With HISS+SOC, we obtain for the (100) face of MgSbSe2Br in C2/m, monoclinic (13.0 Å thick layer) a computed band gap of 1.87 eV.
Calculations on Ni-site Co (Co_Ni) in NiTi3 in Imm2, orthorhombic (site fraction 1/9) with HSE06 yield a density of states within about 0.4 eV of the Fermi level of 0.744 states/eV per atom.